Task: estimate the PBE0-D3(BJ)//ωB97X-D3(BJ) result for dissociative ionization of gas-phase MoOS by electron impact to give MoS⁺ + O + 2e⁻ (remark: not checked against measurements).
Answer: reaction threshold energy from thermochemistry at 0 K 13.49 eV

Task: estimate the B2GP-PLYP-D3(BJ)//ωB97X-D3(BJ) result for ion-pair production in the gas phase (e + MoI4 → MoI3⁺ + I⁻ + e) (remark: not checked against measurements).
Answer: reaction threshold energy from thermochemistry at 0 K 7.66 eV

Q: What does ωB97M-V//ωB97X-D3(BJ) give for dissociative ionization of gas-phase C3F6 by electron impact to give CF2CFCF2⁺ + F + 2e⁻ (parent molecule: hexafluoropropene)?
A: The reaction threshold energy from thermochemistry at 0 K is 12.78 eV.

Q: What does B2GP-PLYP-D3(BJ)//ωB97X-D3(BJ) give for ion-pair production in the gas phase (e + HfH2F2 → HfHF2⁺ + H⁻ + e) (remark: not checked against measurements)?
A: The reaction threshold energy from thermochemistry at 0 K is 10.54 eV.